GGA-PBEsol predicts that Cu3V (Fm-3m, no. 225) has a theoretical bandgap energy of 0.00 eV.

optB88-vdW gives RuIrO4 (Cmmm) (+3% uniaxial strain along [010]) a mean atomic volume of 11.0 Å³ per atom.

r2SCAN+D3(BJ) predicts that I5Ta (P-1, no. 2) (at p = 6 GPa) has a theoretical bandgap energy of 0.68 eV.

PET-OMat-S (machine-learned potential) gives C2Hf3S2Zr (P-6m2, no. 187) (P-6m2 ordering, 20% unlike pairs) a polycrystalline transverse sound velocity of 3.502 km/s and a θD^el of 465.8 K.